Computed values

Formula  Space group  Method  Pressure derivative of the average refractive index (dn/dP) [10⁻³ per GPa]  Largest stress-optical coefficient [per TPa]  Largest longitudinal-mode acousto-optic figure of merit [10⁻¹⁵ s³/kg]  Largest Brillouin scattering figure of merit n⁷p²/ρv [10⁻⁹ m² s/kg]
Bi6TeO12  R-3, No. 148  DFT-r2SCAN  16.71  42.32  45.64  753.7
Ba3Te2O9  R-3c, No. 167  r²SCAN+rVV10  6.85  10.1  3.91  105.4
LiBe2GaSe4  I-42m, No. 121  r²SCAN+rVV10  3.16  15.15  3.44  94.0
AgCd2InS4  Pmn21  r²SCAN+rVV10  0.42  40.3  9.15  169